Simulation summary

Calculations on the As_Si-C_O complex in low quartz (SiO2) (lowest-energy configuration for each charge state) with r2SCAN (remark: not checked against measurements) yield a transition level above valence band (0/-1) of 4.39 eV, a pressure coefficient of the transition level's height above the valence band (0/-1) of 39 meV/GPa and a pressure coefficient of the transition level's depth below the conduction band (0/-1) of 54 meV/GPa.